Computed values

formula & theory & remark & substitutional nitrogen energy relative to the most stable nitrogen state there [eV] & relative energy of interstitial N, referenced to the most stable N state there [eV] \\
\hline
nitrogen diffusion along the Σ9 (221)[1$\bar{1}$0] symmetric tilt grain boundary in bcc Mo & DFT (r2SCAN) & this method missed its lab check & 0.44 & 0.00 \\